First-principles data

With Boltzmann transport in two models of scattering (r2SCAN's bands fitted to HSE06's, with spin-orbit coupling), we obtain for As2 Hg1 (P6_3/mmc) a dual-sign Seebeck coefficient at 600 K of 0.0 μV K⁻¹.